First-principles data

1. RhRu in C2, under biaxial strain of +1% in the (010) plane: PBEsol average DOS within approximately ±0.2 eV of the Fermi level 0.984 states/eV per atom, strain energy per atom 5.056 meV atom⁻¹, average in-plane stress (σ_xx + σ_yy)/2 (tensile > 0) 6.184 GPa
2. MoN₂Nb in P3̄m1, P3̄m1 ordered phase, 62% dissimilar pairs: rev-vdW-DF2 (remark: doubtful: it includes the strain energy of another functional's geometry) relative energy vs. the P3̄m1 ordering with 25% heteroatomic pairs -7.976 meV atom⁻¹
3. bismuth niobate in Cmmm: PET-OMAD-S (machine-learned potential) B_0 154 GPa
4. CoFe₂Ni in P2/m, under biaxial strain of -1.6% in the (100) plane: PBE unit cell dimension a 2.472 Å, b lattice parameter 3.921 Å, c 4.666 Å, crystal density 8.536 g/cm³, mean nearest-neighbor separation 2.406 Å, minimum distance from Co to its nearest neighbors 2.398 Å
5. CN₂TaW₂ in Amm2: PBE (remark: doubtful: it includes the strain energy of another functional's geometry) E_form -0.40 eV/atom
6. TeMoO6 in P4mm: MACE-MPA-0 (machine-learned potential) VRH shear modulus G 89.56 GPa, polycrystalline Young's modulus (Hill) 223.8 GPa, stiffness matrix element C11 296.8 GPa, stiffness matrix element C12 175.0 GPa, stiffness matrix element C13 42.88 GPa, stiffness matrix element C33 260.2 GPa
7. CrSeO5 in P4/n: PBE+U E_form -1.36 eV/atom
8. triiron silicide in Pm3̄n: PET-OMat-S (machine-learned potential) E_form -0.28 eV/atom; vs measured: Fe3Si (Fm-3m): formation enthalpy -0.243 eV/atom (298 K)
9. cadmium chromate in I4₁/amd: PBEsol calculated direct band gap 2.080 eV
10. Ge₂NiPt in Pmc2₁: SevenNet-l3i5 (machine-learned potential) E_form -0.41 eV/atom
11. epsilon-indium monoselenide: PBE+D3(BJ) lowest zone-center optical phonon frequency (negative if imaginary) 14.87 cm⁻¹
12. AlAs₂CaNa in Pmmm: PET-OMat-S (machine-learned potential) (remark: doubtful: it relaxed to a cell whose proportions differ from the given one's by over 8%) E_form -0.14 eV/atom